Calculated properties

Calculations on Al8AsN7 (F-43m) with DFT-PBEsol yield an energy of mixing from AlAs and AlN in the F-43m structure of 246.0 meV/atom, a Poisson's ratio (Hill average) of 0.274, a Vickers hardness (empirical estimate) of 13.52 GPa, a longitudinal speed of sound in a polycrystal of 9.155 km/s, a transverse speed of sound in a polycrystal of 5.109 km/s and an elastic Debye temperature of 744.6 K.
With optB86b-vdW, we obtain for Al8As3N5 (I-4m2) (remark: doubtful: it includes the strain energy of another functional's geometry) an energy of mixing from AlAs and AlN in the F-43m structure of 397.9 meV/atom.